Calculated properties

At the PET-OMat-S (machine-learned potential) level, Ba2CoZnS4 [P4/mmm] (remark: without LO-TO splitting) shows a highest optical phonon frequency at Γ of 454 cm-1.